First-principles data

ωB97X-D3(BJ) run on gaseous BF(NH3), name: amminefluoroboron finished: q_Hirshfeld(B) = 0.02 e, q_Hirshfeld(F) = -0.10 e, Hirshfeld partial charge of the ammonia ligand = 0.07 e
r2SCAN with HSE06 band edges run on zinc-blende Ge0.5Si0.5, Au interstitial, in the growth that favours it most, with chemical potentials relative to the elements of -0.02 eV for Au (remark: a lower state may be missing; the defect may not keep this charge in a larger cell; not checked against measurements) finished: E_form at the VBM (q = -1) = 4.19 eV
optB88-vdW//r2SCAN+rVV10 run on methylated amorphous SiO2 (a model of SiOCH), with 2.8 Si-CH3 and 1.4 OH per nm², carrying the product of C-H* + RuO4 → C-(RuO4·H)*, H2 adsorbed, 1.45 nm² cell (remark: not checked against measurements; one patch of a glass that a learned potential made; the slab may have a lower form) finished: energy change on adsorption of the intact molecule (negative if bound) = -0.08 eV
optB88-vdW//r2SCAN+rVV10 run on clean (001) surface of C54-TiSi2, tricarbonyl(trimethylenemethane)ruthenium adsorbed on a full inhibitor layer of acetic acid (bound by AcOH → C2H3O2* + H*; 3.2 per nm²), 1.57 nm² cell (remark: not checked against measurements; the slab has a lower form) finished: energy change on adsorption of the intact molecule (negative if bound) = -0.89 eV
DD-PBE0 on r2SCAN geometries run on extra Na atom in amorphous SiOₓ with x = 1.75, Fermi level at mid-gap (remark: not checked against measurements; the glass is a bond-switching model) finished: most stable charge state = 1 e
harmonic transition-state theory on RPBE//rev-vdW-DF2 run on reaction Ti(N(CH3)2)3(Cp)* → Ti(N(CH3)2)2(Cp)* + N(CH3)2* on Al-terminated Al3Ti(110) (remark: the reactant is unbound in this method, so this means little) finished: log10 of the rate constant of the forward reaction in s⁻¹ at 200 °C = 2.1, log10 of the rate constant of the forward reaction in s⁻¹ at 300 °C = 3.7, log10 of the rate constant of the forward reaction in s⁻¹ at 400 °C = 4.9
DFT (LDA) run on polar o-Hf0.5Zr0.5O2 with 3.12% of the cations replaced by Sr and 1.56% of the O sites left vacant as compensation, (001) film at +2% biaxial strain, one quasi-random Zr16Hf15SrO63 cell, single domain, axis 1 the long one and 3 along the polarization as counted from fluorite (remark: not checked against measurements) finished: second-order elastic constant C44 = 83 GPa, second-order elastic constant C55 = 75 GPa, second-order elastic constant C66 = 105 GPa
DFT (PBEsol) run on fcc-Ir(111)/rs-TaN(111)/fcc-Ir(111) with an Ta-terminated, 7-atomic-layer TaN film, listed from the bottom up, matched at 4:3:4 surface cells, strained by up to 0.7%, each crystal's close-packed rows turned from the last one's by 30° then 30°, the two leads twinned (remark: the same calculation in r2SCAN missed its lab check; an idealized interface) finished: work of adhesion Wad of the interface between TaN and the top Ir layer = 6.31 J/m²
transition-state theory on r2SCAN+rVV10 run on Si(100)(2×1) saturated with one NH2/H pair per dimer (all NH2 on one side of the row), reaction aniline → NHPh* + H* (by N-H scission, opening one of the surface's Si-Si bonds), 1.18 nm² cell, gas at 10 Pa (remark: this method missed its lab check on sticking probabilities; the product can fall back, so it assumes a further step that takes 1 s; the saddle covers only part of the step) finished: log10 of the site-normalised net rate (s⁻¹) at 150 °C, parallel reactions not considered = -9.0, log10 of the site-normalised net rate (s⁻¹) at 250 °C, parallel reactions not considered = -7.7, log10 of the site-normalised net rate (s⁻¹) at 350 °C, parallel reactions not considered = -8.1, log10 of the site-normalised net rate (s⁻¹) at 450 °C, parallel reactions not considered = -8.8
RPBE on rescaled r2SCAN geometries run on elemental ruthenium (Ru) (#194), freestanding 0.64-nm-thick (0001)-oriented thin film, 3 atomic layers, with 7.9 Cl atoms/nm² adsorbed in an ordered layer on the top face, 300 K, current along [1-100] (remark: not checked against measurements; the adsorbed atoms are so close that they probably repel and overlap) finished: ballistic conductance per unit width for a Fermi level shift of -0.2 eV = 12.5 G₀/nm, ballistic conductance per unit width for a Fermi level shift of -0.1 eV = 12.2 G₀/nm, ballistic conductance per unit width for a Fermi level shift of +0.1 eV = 11.8 G₀/nm, ballistic conductance per unit width for a Fermi level shift of +0.2 eV = 11.9 G₀/nm
DFT (r2SCAN) run on oxygen vacancy near the interface of a HfO2/SiO2 bilayer on (001)-oriented Si0.5Ge0.5 strained to the lattice parameter of Si, 0.1 Å into the amorphous SiO2 from interface 1, the upper (001) face of Si0.5Ge0.5 against SiO2, at a site bonded to 2 Si, Fermi level at the VBM of Si0.5Ge0.5, against O2 molecules (remark: one site in one model; not converged with the cell's size; not checked against measurements) finished: formation energy of the -2 charge state = 7.83 eV
r2SCAN+rVV10 run on amorphous MoO3 with an OH density of 4.1 nm⁻², as a model of native Mo oxide, (cyclopentadienyl)trimethoxohafnium adsorbed, 1.46 nm² cell (remark: includes a rearrangement of the surface; one patch of a glass that a learned potential made) finished: shortest distance from the molecule's Hf to the surface's O = 2.20 Å, shortest distance from the molecule's O to the surface's Mo = 2.08 Å, Δd_max(Hf–O)/d0 upon adsorption = 13 %, adsorbate net charge from Bader analysis = 0.32 e
binary-encounter-Bethe (BEB) theory on Hartree-Fock orbitals with an ωB97M-V threshold run on gaseous PN, name: phosphorus mononitride (remark: not checked against measurements) finished: σ_max (total electron-impact ionization) = 4.84 Å², E(σ_max) for electron-impact ionization = 70 eV
ωB97X-D3(BJ) run on gas-phase formation of InHF2 and BH2F from InF3 and BH3 via ligand exchange finished: S(TS) − ΣS(isolated starting reactants) at 298 K and 1 bar for step 2 of 2 on the singlet path = -138.2 J/(mol K), ZPE contribution to ΔH‡ referenced to infinitely separated reactants (singlet channel, step 2 of 2) = 7.9 kJ mol⁻¹
r2SCAN+rVV10 run on vacuum-separated ZrO2 (100) slab containing 6 cation planes and constructed from the antipolar orthorhombic structure (space group Pbca), indexed on a 10.1 × 5.3 × 5.1 Å cell, with 2 HCl taken up on each face per 27 Å² cell (remark: not checked against measurements) finished: ⟨d_bond⟩ in cation layer 1 from the surface (both faces averaged) = 2.226 Å, ⟨d_bond⟩ in cation layer 2 from the surface (both faces averaged) = 2.149 Å, ⟨d_bond⟩ in cation layer 3 from the surface (both faces averaged) = 2.150 Å
r2SCAN+rVV10 run on clean (111) surface of Rh, reaction Cu(acac)2 → Cu(acac)* + acac* (dissociative adsorption), 0.99 nm² cell (remark: crowded by its periodic images; r2SCAN+rVV10's magnetism here may be an artefact; the saddle covers only a later part of the step) finished: zero-point contribution to the forward activation energy, from the start of the path = -0.01 eV, ΔZPE of the transition state relative to the separated reactants = -0.10 eV
r2SCAN on HSE06 geometries run on indium gallium zinc oxide (InGaZnO4) (#10), complex of Hf at the In position and interstitial O, Ga and Zn ordered in rows, charge +2, spin 1/2, on the In site with 6 O at a mean 2.19 Å, about Cs symmetry, nucleus: O with 1 Zn at 2.00 Å and 3 In at 2.14 to 2.18 Å, 3.95 Å from the atom with the most spin, mean of 2 alike (remark: in a test radical the isotropic part was over 25% off the all-electron value) finished: ¹⁷O Fermi contact term = -3.97 MHz, uniaxial hyperfine constant b of the oxygen-17 nucleus (A∥ = a + 2b) = -4.57 MHz
LAK on r2SCAN geometries run on amorphous oxide with a metal composition of In:Ga:Zn = 2:1:3, Zn atom (neighbours O at 1.87, 1.98, 1.98 and 2.06 Å; nearest metal Zn at 2.60 Å; 4.36 Å from the defect) at interstitial H (charge 0; as H on metal; nearest metals Zn at 1.7 Å, Zn at 1.8 Å, Zn at 2.1 Å, Zn at 3.5 Å and Ga at 3.5 Å) (remark: a learned potential made the glass; the structure isn't a minimum in HSE06; the isotropic part lacks core polarization; this form is never the stable one in HSE06) finished: a_iso(⁶⁷Zn) = -29.6 MHz, smallest-magnitude principal value of the ⁶⁷Zn hyperfine tensor = -23.9 MHz, ⁶⁷Zn hyperfine principal value (intermediate in magnitude) = -25.2 MHz, principal value of A(⁶⁷Zn) with the largest magnitude = -39.5 MHz
dielectric-dependent r2SCAN hybrid on r2SCAN geometries run on gallium monoarsenide (GaAs) (#216), 60° perfect dislocation, Burgers vector 1/2⟨110⟩, line along ⟨110⟩, glide plane (111), core structure: Ga core: glide set, with a 5/7 ring and a single period; As core: glide set, with a 5/7 ring and its core atoms paired along the line, dipole array with cores 20 Å apart (remark: the same calculation in r2SCAN missed its lab check) finished: ΔE_core per unit dislocation length, referenced to the structure most stable in r2SCAN, averaged over the As-core and Ga-core dislocations = 0.026 eV/Å
hybrid DFT (HSE06) run on all-amorphous Al2O3-on-InGaZn4O7 stack, Al atom (bonded to 6 O at 1.83 to 2.03 Å; 2.1 Å into the amorphous Al2O3 from the interface) in a stack (remark: one small model of the interface) finished: IAO-derived net atomic charge q(Al) in the ground state = 1.25 e
optB88-vdW//r2SCAN+rVV10 run on a-HfO2 slab with 6.7 surface OH per nm², reaction [C2H5O]* + Hf(OtBu)4 → OtBu* + [C2H5O]Hf(OtBu)3 (Hf(OtBu)4 = tetrakis(tert-butoxo)hafnium) at a full inhibitor layer of ethanol (bound by EtOH + OH* → C2H5O* + H2O; 5.9 per nm²), 1.19 nm² cell (remark: not checked against measurements; in the adsorbed product the ligand only bridges to the surface; one patch of a glass that a learned potential made) finished: energy change of reaction from isolated reactants to adsorbed products = 1.12 eV
rev-vdW-DF2 run on P* on Ir(111), 1.7 P atoms/nm², most stable site finished: Δz of P from the topmost clean-surface atoms (positive outward) = 1.69 Å, shortest P–Ir distance = 2.31 Å, q_Bader(P) = 0.28 e
DFT (r2SCAN) run on unsaturated bond on a Si atom bonded to three C atoms, close to the interface of Al2O3 on 4H-SiC(0001), 0.9 Å into the 4H-SiC from interface 1, the Si face, (0001), of 4H-SiC against Al2O3, total charge +1, reaction: Si-H + H on an anion → bare Si + H2 (remark: one path at one site in one model; the H2 is bound to the site; the same calculation in HSE06 missed its lab check) finished: energy of the initial state relative to the neutral dangling bond alone, H2 in the gas and a hole at the valence edge of 4H-SiC = -2.18 eV
LDA + Kubo-Greenwood on PBEsol geometries run on cobalt metal (Co) (#194), randomly located hydrogen interstitial defects (H_i), 6.2 per 100 lattice sites, begun with parallel moments, atoms at rest, averaged over directions, two spin channels in parallel (remark: not checked against measurements; the extrapolation to zero broadening is over 20% unsure; may be somewhat high, as the method gives the perfect crystal a resistivity too; spin mixing could raise it; functionals differ widely on it) finished: ρ0 = 4.9 μΩ-cm, ρ_res/c (c = defect concentration) = 0.78 μΩ cm per % of sites